compound	symmetry	method	result
ScMgZr	P4/nmm	r2SCAN	mean Bader basin volume V_Bader of Sc 16.2 Å3; mean Bader basin volume V_Bader of Mg 25.1 Å3; mean Bader basin volume V_Bader of Zr 28.8 Å3
monoclinic SrTiVO5	C2/c	r2SCAN+U	mean Bader basin volume V_Bader of Sr 16.4 Å3; mean Bader basin volume V_Bader of Ti 6.9 Å3; mean Bader basin volume V_Bader of V 8.4 Å3; mean Bader basin volume V_Bader of O 14.4 Å3
Sr5Ag2N	Fmmm	r2SCAN+rVV10	mean Bader basin volume V_Bader of Sr 31.3 Å3; mean Bader basin volume V_Bader of Ag 46.9 Å3; mean Bader basin volume V_Bader of N 21.7 Å3
monoclinic Hf8Sb2As	C2/m	r2SCAN	mean Bader basin volume V_Bader of Hf 19.7 Å3; mean Bader basin volume V_Bader of Sb 29.4 Å3; mean Bader basin volume V_Bader of As 25.0 Å3
monoclinic VPS4	C2/m	r2SCAN+rVV10	mean Bader basin volume V_Bader of V 9.8 Å3; mean Bader basin volume V_Bader of P 10.4 Å3; mean Bader basin volume V_Bader of S 25.8 Å3
tetragonal Ca2ScRh5Si2	P4/mbm	r2SCAN	mean Bader basin volume V_Bader of Ca 12.2 Å3; mean Bader basin volume V_Bader of Sc 10.8 Å3; mean Bader basin volume V_Bader of Rh 21.9 Å3; mean Bader basin volume V_Bader of Si 10.6 Å3
orthorhombic VRh5Ir6	Immm	r2SCAN	mean Bader basin volume V_Bader of V 8.5 Å3; mean Bader basin volume V_Bader of Rh 13.2 Å3; mean Bader basin volume V_Bader of Ir 15.3 Å3
ScPd5Al2	I4/mmm	r2SCAN	mean Bader basin volume V_Bader of Sc 10.3 Å3; mean Bader basin volume V_Bader of Pd 19.5 Å3; mean Bader basin volume V_Bader of Al 5.7 Å3
rhombohedral La2Y2In	R-3m	r2SCAN	mean Bader basin volume V_Bader of La 30.6 Å3; mean Bader basin volume V_Bader of Y 30.4 Å3; mean Bader basin volume V_Bader of In 44.9 Å3
monoclinic Rb2LiUTe4	P2/m	r2SCAN+rVV10	mean Bader basin volume V_Bader of Rb 29.9 Å3; mean Bader basin volume V_Bader of Li 4.4 Å3; mean Bader basin volume V_Bader of U 22.3 Å3; mean Bader basin volume V_Bader of Te 50.4 Å3
CrCu5Ga2	P4/mmm	r2SCAN	mean Bader basin volume V_Bader of Cr 11.4 Å3; mean Bader basin volume V_Bader of Cu 12.5 Å3; mean Bader basin volume V_Bader of Ga 13.7 Å3
tetragonal ScCoGe	P4/nmm	r2SCAN	mean Bader basin volume V_Bader of Sc 11.5 Å3; mean Bader basin volume V_Bader of Co 13.3 Å3; mean Bader basin volume V_Bader of Ge 23.1 Å3
Mg2Zr3Pd3	P63/mcm	r2SCAN	mean Bader basin volume V_Bader of Mg 5.9 Å3; mean Bader basin volume V_Bader of Zr 17.1 Å3; mean Bader basin volume V_Bader of Pd 29.1 Å3
tetragonal MnNiAl2	P4/mmm	r2SCAN	mean Bader basin volume V_Bader of Mn 16.3 Å3; mean Bader basin volume V_Bader of Ni 18.0 Å3; mean Bader basin volume V_Bader of Al 8.2 Å3
tetragonal Sr3SnSe4	P4/mmm	r2SCAN+rVV10	mean Bader basin volume V_Bader of Sr 19.3 Å3; mean Bader basin volume V_Bader of Sn 25.4 Å3; mean Bader basin volume V_Bader of Se 38.4 Å3
tetragonal Cu2RuO5	P4mm	r2SCAN+rVV10	mean Bader basin volume V_Bader of Cu 13.9 Å3; mean Bader basin volume V_Bader of Ru 11.4 Å3; mean Bader basin volume V_Bader of O 15.6 Å3